DFT results

| Crystal | Symmetry | System | Functional | Result |
|---|---|---|---|---|
| monoclinic RbTl₂LuF₆ | P2₁/c, no. 14 | - | PBE | heat of formation -2.9 eV per atom |
| Cs2CaSnPo4 | I-42m | - | r2SCAN+rVV10 | density ρ 6.13 g/cm^3; cohesive energy per atom 3.05 eV per atom |
| La2CrMoO6 | R-3 | - | r2SCAN | density ρ 6.97 g/cm^3; energy relative to competing phases 55 meV atom⁻¹; cohesive energy per atom 6.38 eV per atom |
| monoclinic ordered Na₀.₅Li₀.₅BaF₃ | P2₁/c, no. 14 | - | r2SCAN | heat of formation -3.7 eV per atom |
| Ca2HfSe4 | I-42d | - | r2SCAN | density ρ 5.95 g/cm^3; energy relative to competing phases 211 meV atom⁻¹; cohesive energy per atom 4.73 eV per atom |
| ZnRhIO6 | P312 | - | r2SCAN | volume 11 Å³/atom |
| hexagonal Ca₂MgCu₃ | P6₃/mmc, no. 194 | - | PBEsol | volume 19 Å³/atom |
| trigonal KAgCrO₄ | P3̄m1, no. 164 | - | r2SCAN+U | calculated smallest valence-to-conduction band separation at the same k-point 2.31 eV |
| cubic TaRhGe | F4̄3m, no. 216 | - | r2SCAN | volume 17 Å³/atom |
| calcite-type AlBO₃ | R3̄c, no. 167 | - | the RPA on formation and cohesion (on PBEsol's orbitals) | RPA energy of formation ΔE_f -2.97 eV per atom; cohesive energy in the random-phase approximation 6.15 eV per atom |
| CoPt2S4 | Fd-3m | double counting: fixed, kelvin: 600 | PBEsol+DMFT at 600 K with a fixed double counting | smaller of the magnetic-ion shares of the valence and conduction band edge states in DMFT, taken as 0 when no gap exists or a wide band sets it 0.0 % |
| alpha-CdCrO₄ | - | - | PBE | heat of formation -1.6 eV per atom |
| monoclinic Na₄LiAu₃O₄ | Cm, no. 8 | - | r2SCANh | calculated VBM–CBM gap 2.7 eV |
| SrSe7O15 | Pm | compare: mixture | PBEsol against the same mixture | formation energy with respect to competing phases (PBEsol) 52 meV atom⁻¹ |
| tetragonal YHfPt₂In | P4₂/mnm, no. 136 | - | r2SCAN | volume 20 Å³/atom |
| triclinic Cs₂Pa(O₂)F₅ | P1, no. 1 | - | r2SCAN+rVV10 | heat of formation -3.2 eV per atom |